Computed values

Within RPBE//r²SCAN+rVV10, the ligand transfer F* + SiCl2(CH3)2 → Cl* + SiFCl(CH3)2, which hands Cl to the added Zn atom (originally bonded to 5 F) on ZnF$_2$(110) carrying one additional ZnF$_2$ formula unit (surface unit cell of 1.65 nm²) (remark: r2SCAN+rVV10 missed its lab check on barriers) is found to have a ΔE‡ relative to the adsorbed state of 0.75 eV, a TS energy relative to separated reactants of 0.33 eV and an energy barrier of the back reaction from the adsorbed products of 1.22 eV.
Within r2SCAN, an O atom (bonded to 3 In and 1 Ga; 3.16 Å from the defect) at an O vacancy holding two H (charge 0; as two H on metals; the missing O was bonded to 3 In; nearest metals In at 1.9 Å, In at 2.1 Å, In at 2.3 Å, In at 3.1 Å and Ga at 3.4 Å) in amorphous In-Ga-Zn oxide (In:Ga:Zn = 2:1:1) (remark: such values missed their lab check; a learned potential made the glass) is found to have a C_Q(¹⁷O) of -2.34 MHz and a quadrupolar asymmetry parameter η$_Q$ of 0.74.
Within DD-PBE0 on HSE06 geometries, a defect pair of a S dopant on an O site and a Sn dopant on a Si site (S$_{\mathrm{O}}$–Sn$_{\mathrm{Si}}$) in low quartz (silica) (charge -1, spin 1/2, about C1 symmetry, nucleus: Si with 4 O at 1.57 to 1.63 Å, 3.37 Å from the atom with the most spin) is found to have a net unpaired spin inside the atomic Voronoi polyhedron of 0.001 electrons.
Within ωB97M-V/SMD//B3LYP-D4 with 12 explicit outer waters, [Ge(C$_6$H$_4$O$_2$)$_2$(OH)$_2$]2- in aqueous media (octahedral, singlet, ligand bound by 4 phenolic O; ligand, in any protonation state: catecholate) is found to have a total outer-water charge (IAO) of -0.50 e.
Within rev-vdW-DF2//r²SCAN+rVV10, the reaction OH* + H2S → SH* + H2O (surface group's replacement) on hydroxylated ZnO (wurtzite) (0001), 5.6 bridging OH/nm^2 (surface cell area 1.08 nm²) (remark: not checked against measurements; the polar slab has an unscreened field; the product isn't quite the equation's) is found to have an energy change from separated reactants to products still adsorbed on the surface of -1.71 eV.
Cleavage through a sheet of Co on Ru sites in the (0001) plane of hexagonal Ru (ruthenium) [P6$_3$/mmc] (Γ_Co = 5.26 nm⁻² (1 per 3 primitive 2D cells), cell charge q = 0, cleaved between atomic planes spaced by 2.13 Å) was studied in r2SCAN (remark: this method missed its lab check), where its E$_{seg}$ per Co atom (bulk → relaxed cleavage surface, negative values weaken cohesion) equals -0.43 eV and its change in relaxed work of separation ΔW$_{sep}$/W$_{sep}$,0 relative to the pure crystal equals -6.3 %.
SiH(CH$_3$)$_3$ adsorbed on Mo(110) already carrying 2.9 (CH$_3$)$_3$CN adsorbates per square nanometre (1.75 nm² surface supercell) was studied in optB88-vdW//rev-vdW-DF2 (remark: the same calculation in rev-vdW-DF2 missed its lab check on clean surfaces), where its adsorption energy ΔE$_{ads}$ (exothermic negative) equals -0.54 eV.
Within HSE06, a C interstitial (C$_{\mathrm{i}}$) in m-zirconium dioxide (net spin moment: 1 μB for charge +3, 0 μB for charge +2, metastable defect configuration for charge +3) (remark: one charge is never the lowest (negative U)) is found to have an offset ΔQ of the potential energy curve minima for charge states +3 and +2 of 2.23 amu^½ Å and a largest shift in atomic position between the relaxed +3 and +2 charge states of 0.18 Å.
Within r²SCAN+rVV10, (001)-oriented polar orthorhombic ZrO$_2$ (space group Pca2_1) between short-circuited (110)-oriented tungsten electrodes (8 cation planes thick, bcc W strained to fit the film, abrupt single-domain model, polarization counted from cubic fluorite, with 1/2 F added for each outermost cation at its top interface, polarized toward the top interface, at the interface that the polarization points toward) (remark: not checked against measurements) is found to have an areal density of Zr(film)–W(electrode) contacts of 30.0 per nm², a shortest contact distance between film Zr and electrode W atoms of 2.86 Å and an average Zr–W contact length (Zr in the film, W in the electrode) of 3.47 Å.
Cleavage through a sheet of Li on Cu sites in the (100) plane of Cu [Fm-3m] (3.92 Li per nm² or 1 per 4 primitive cells of the plane, neutral cell, cut between atomic planes 1.79 Å apart) was studied in PBEsol on rescaled r²SCAN geometries (remark: not checked against measurements), where its relaxed W$_{sep}$ (total for the two surfaces) equals 3.24 J/m^2.
Within rev-vdW-DF2, H–I bond scission in adsorbed HI to give adatoms on chlorine-precovered Ir(111) (7.8 Cl atoms/nm²) (1.03 nm² surface supercell) (remark: the search may have missed a lower arrangement of the layer) is found to have a length of the breaking I-H bond in the transition state of 1.74 Å, a ν$_{imag}$ of the transition state (magnitude, slab frozen) of 443 cm⁻¹, a q$_{ads}$(TS), net Bader charge of 0.27 e and a zero-point energy correction to the forward activation energy of -0.06 eV.
Within HSE06 on r²SCAN geometries, an O atom (bonded to 2 In and 1 Ga; to 1 In, 1 Ga and 2 Zn without the defect; 2.87 Å from the defect) at an O vacancy (charge +2; the missing O was bonded to 2 In, 1 Ga and 1 Zn; nearest metals Ga at 1.6 Å, Zn at 2.1 Å, In at 2.6 Å, In at 2.8 Å and Zn at 3.4 Å) in a-InGaZnO (In:Ga:Zn = 2:1:2) (remark: such values missed their lab check; a learned potential made the glass) is found to have a C_Q(¹⁷O) of 5.50 MHz.